DFT results

| formula | space group | case | method | result |
|---|---|---|---|---|
| cubic Al$_{3}$Ti | - | ε$_{biax}$ = -0.5% in the (001) plane | r2SCAN meta-GGA | volume 15.4 Å³/atom |
| ScInGe$_{2}$O$_{7}$ | C2 | - | TASK | calculated band gap 4.82 eV |